Computed values

formula  space group  system  theory  result
MgScTiS4  Imma  Co substituting for Ti, 1 in 4  PBEsol+DMFT  largest local d moment surviving at long times in the paramagnet 2.031 μB; largest equal-time local magnetic moment of any d shell 2.150 μB
α-BiFeO3  -  Bi-site Te (Te_{Bi}), sublattice concentration 1/6  PBEsol+DMFT  largest local d moment surviving at long times in the paramagnet 4.740 μB; largest equal-time local magnetic moment of any d shell 4.765 μB
orthorhombic TiMoAl4  Imma, no. 74  -  PBEsol+DMFT  largest local d moment surviving at long times in the paramagnet 0.329 μB; largest equal-time local magnetic moment of any d shell 1.748 μB; mass enhancement m*/m 1.284
hexagonal CrPdP  P-62m, no. 189  (10-10) surface plane, thickness t = 16.4 Å  PBEsol+DMFT  largest local d moment surviving at long times in the paramagnet 4.006 μB; largest equal-time local magnetic moment of any d shell 4.145 μB